PET-MAD-S 1.6 (machine-learned potential) run on ordered CdSn₀.₅Ge₀.₅P₂ in I4̄, no. 82 finished: formation energy = -0.17 eV/atom
DFT (r2SCAN) run on Zn₃S₂Se in P31m, no. 157 finished: density = 4.557 g/cm³, mean distance to the nearest neighbour = 2.350 Å, lattice constant a = 6.703 Å, lattice constant c = 6.354 Å, mean distance from the Zn site to its 4 nearest neighbours = 2.375 Å
PET-MAD-S 1.6 (machine-learned potential) run on Nb6MoW3 in Amm2 finished: formation energy = -0.03 eV/atom
DFT (PBEsol) run on HfNi₅ in Cmmm, no. 65, -3% isotropic strain within the (100) plane finished: energy relative to the unstrained cell = 18.82 meV/atom, mean in-plane stress, positive in tension = -9.214 GPa
SCAN run on W₂Si₃C₅ in P3m1, no. 156 finished: density of states within about 0.2 eV of the Fermi level = 0.335 states/eV per atom
DFT (PBEsol) run on K2SnCd2Te4 in C2/m (remark: doubtful) finished: hole mass (harmonic mean over directions) = 0.531 m_e
optB88-vdW run on ordered Hf₀.₅Zr₀.₅SeTe in Cm, no. 8 finished: density of states within about 0.2 eV of the Fermi level = 0.166 states/eV per atom
WC run on tetragonal MoGe₂, -3.6% [100] uniaxial strain finished: calculated band gap = 0.00 eV [experiment: unstrained MoGe2 (phase not stated): band gap 0 eV (metallic, no gap)]
MACE-MPA-0 (machine-learned potential) run on AgCuGa₂O₄ in P6̄m2, no. 187 finished: bulk modulus = 134 GPa
DFT (r2SCAN) run on AgCuAl in P-3m1 finished: volume = 14.4 Å³/atom
hybrid DFT (HSE06) run on K3AgTe in P63/m finished: volume = 40.9 Å³/atom
PET-OMat-S (machine-learned potential) run on Ti₄C₂SbAs in P6̄m2, no. 187 finished: bulk modulus = 146 GPa
hybrid DFT (HSE06) run on La₂GaCu₃O₆ in C2/m, no. 12 finished: volume = 15.5 Å³/atom
hybrid DFT (HSE06) run on ScGaO₃ in R32, no. 155 (remark: doubtful: it includes the strain energy of another functional's geometry) finished: formation energy = -2.81 eV/atom
DFT (r2SCAN) run on LuFCl₂ in C2/c, no. 15, under an applied pressure of 12 GPa finished: lowest optical phonon at the zone centre (negative if imaginary) = 99.04 cm⁻¹, mean electronic relative permittivity = 3.595, long-wavelength refractive index (mean over directions) = 1.896
PET-OMat-S (machine-learned potential) run on In₄AlGaN₆ in Pm, no. 6, +1% [100] uniaxial strain (remark: without LO-TO splitting) finished: highest zone-center phonon = 645 cm-1
hybrid DFT (HSE06) run on In2GaAl2Sb5 in Imm2 finished: calculated smallest direct gap = 0.993 eV
r2SCAN+D3(BJ) run on Al2P2SeS5 in Cm finished: density = 2.568 g/cm³, mean distance to the nearest neighbour = 2.235 Å, lattice constant a = 16.54 Å, lattice constant b = 3.289 Å, lattice constant c = 9.674 Å, β of the conventional cell = 119.3 °
DFT (PBEsol) run on Cs₂KInBr₄ in P2/m, no. 10, under an applied pressure of 1.5 GPa finished: volume = 37.1 Å³/atom
AM05 run on YNiSi in P6̄m2, no. 187, in the YAuSi lattice finished: magnetic moment = 0.00 μB/atom
HISS run on ScRh2Si2 in I4/mmm, on the lattice of ScCu2Si2 finished: calculated band gap = 0.00 eV
mBEEF run on La₂CrCoO₆ in R3̄, no. 148 finished: calculated band gap = 0.00 eV
DFT (r2SCAN) run on NiAuTe in F4̄3m, no. 216 finished: density of states within about 0.2 eV of the Fermi level = 0.500 states/eV per atom, mean Fermi velocity = 6.378 10⁵ m/s
hybrid DFT (HSE06) run on CdTiO3 in R3c, on the lattice of MgTiO3 finished: calculated band gap = 4.08 eV [experiment: unstrained CdTiO3 (phase not stated): band gap 2.8 eV]
hybrid DFT (HSE06) run on Ag₂ZnSiO₄ in Pc, no. 7, -1.5% isotropic strain within the (001) plane finished: lowest optical phonon at the zone centre (negative if imaginary) = 46.39 cm⁻¹
PET-OMAD-S (machine-learned potential) run on BeCdSi₂As₄ in I4̄, no. 82 (remark: without LO-TO splitting) finished: highest zone-center phonon = 489 cm-1
hybrid DFT (HSE06) run on Na₂AcYS₄ in P2/m, no. 10 finished: calculated band gap = 3.41 eV
BEEF-vdW run on KAu₂P₂ in I4/mmm, no. 139, in the KRh₂P₂ lattice finished: calculated band gap = 0.00 eV
PET-OMAD-S (machine-learned potential) run on LaIrSn₃ in I4mm, no. 107 finished: formation energy = -0.60 eV/atom
DD-RSH-CAM run on Y₂SSe₂ in R3̄m, no. 166, in the Bi₂SSe₂ lattice finished: calculated band gap = 2.95 eV
DFT (r2SCAN) run on Ag₂ZrTeO₆ in R3, no. 146 finished: formation energy = -1.55 eV/atom
PBEsol+D3 run on Cs4AuI2Cl in P2/m finished: formation energy = -1.58 eV/atom